First-principles data

We ran r2SCAN meta-GGA on EuFe4P12 (Im-3, #204) and found that its CIE L* is 72, its colour parameter a* is -1, its CIELAB b* is -3 and its CIELAB chroma C* is 3.